According to DFT-r2SCAN, Mg1 Ru1 Sn2 (space group #136) has a computed minimum direct energy gap of 0.43 eV and a computed Eg (with SOC) of 0.06 eV.
According to DFT-r2SCAN, Pt1 Ti2 (space group #139) has a net spin moment of 0.00 μB/atom.
At the DFT-r2SCAN level, Mn2 Nb1 Ni9 (space group #123) shows a bulk elastic modulus of 197 GPa.
At the DFT-r2SCAN level, the (201) surface of Sc2WO6 (space group P42/mnm) shows a surface energy per unit area of 1.21 J m-2.
According to time-dependent r2SCAN, Pt5AlSb (space group P4/mmm) has an energy of the dominant peak in the electron energy-loss spectrum from time-dependent DFT of 24.9 eV.
At the Meep, on r2SCAN+rVV10 level, Ga3 Se4 (space group #215) shows a wire grid polarizer contrast ratio at 365 nm of 11.5 dB and a pass-axis transmittance of the wire grid at 365 nm of 78 %.
At the r2SCAN+U level, Ba2 Fe1 O5 Tl1 (space group #15) shows a net spin moment of 0.00 μB/atom.
According to DFT-r2SCAN, Ni1 P1 Zr4 (space group #124) has a bulk elastic modulus of 131 GPa.
At the r2SCAN+rVV10 level, the (110) surface of MgZnSi2P4 (space group I-4) shows a surface energy per unit area of 1.05 J m-2.
At the DFT-PBEsol level, a (10-10)-oriented S2 Sc3 Se1 surface (space group #194) shows an electron work function of 3.24 eV.
At the DFT-r2SCAN level, Ba3 Cl1 O2 (space group #164) shows a net spin moment of 0.00 μB/atom.
At the a learned potential, quasi-harmonic to first order, on a structure that the potential relaxed and DFT didn't level, Tb2Rh4Ga3 (space group Cmce) shows a linear thermal expansion coefficient αc at 300 K calculated with a machine learning interatomic potential of 3.8 10⁻⁶/K.
According to DFT-r2SCAN, In2 N2 Ti3 Zr1 (space group #156) has a shear elastic modulus of 97 GPa and a Young's modulus of 239 GPa.
According to DFT-r2SCAN, Cu6 Ge1 Zn2 (space group #2) has an average volume per atom of 12.3 Å³ per atom.
According to DFT-r2SCAN, dysprosium orthoniobate (DyNbO4) (space group #141) has a formation enthalpy of -3.36 eV per atom.
According to DFT-r2SCAN, Cu1 Nb2 (space group #129) has a 300 K resistivity of 8-nm-wide square nanowires from r2SCAN, corrected for spin-orbit interaction where applicable of 35.0 μΩ-cm, a Drude relaxation time at 300 K (r2SCAN, with any spin-orbit correction) of 7.8 fs, a r2SCAN Ziman electron-phonon resistivity at 77 K, SOC-corrected where applicable of 4.21 μΩ-cm, a ħω_p (r2SCAN, incl. any SOC correction) of 4.95 eV, a relative increase in electron-phonon resistivity with temperature at 300 K in r²SCAN (spin-orbit correction included, if any) of 0.359 % per K and a resistivity anisotropy ρ_max/ρ_min of 1.42.
At the DFT-r2SCAN level, Cu1 Pt2 Ti1 (space group #139) shows a bulk elastic modulus of 227 GPa.
According to PET-MAD corrected by r2SCAN, by classical dynamics, C2 Ga1 Zr3 (space group #194) (temperature: 1600) has a mean linear thermal expansion coefficient from 300 to 1600 K by molecular dynamics with a DFT-corrected potential of 8.6 10⁻⁶/K.
According to r2SCAN+rVV10, Sn2Te3 (space group C2/m) has a bulk elastic modulus of 14 GPa.
According to DFT-HSE06, Al1 Bi1 Cd1 Te1 (space group #29) (temperature: 300) has a lattice thermal conductivity along the c axis at 300 K (BTE, HSE06) of 4.33 W m⁻¹ K⁻¹.
According to DFT-r2SCAN, a (010)-oriented O4 Sr2 Th1 surface (space group #55) has an ionization potential (IP) of 4.20 eV.
According to DFT-r2SCAN, a (100)-oriented rock salt yttrium monosulphide surface has an electron work function of 2.25 eV.
At the r2SCAN+rVV10 level, Cd1 Hg2 S1 Te2 (space group #44) (temperature: 300) shows a 4ph scattering rate Γ_4ph normalised by the total rate for heat-carrying modes at 300 K (BTE with r2SCAN force constants) of 42.9 % and a r2SCAN BTE mean free path Λ50 at 50% thermal conductivity accumulation at 300 K of 5.9 nm.
At the DFT-r2SCAN level, N1 Re2 (space group #162) shows a √⟨v_F²⟩ of 5.02 10⁵ m/s, a plasma energy along the a direction of 4.99 eV, an unscreened plasma frequency along b of 4.99 eV and a c-axis plasma frequency of 5.36 eV.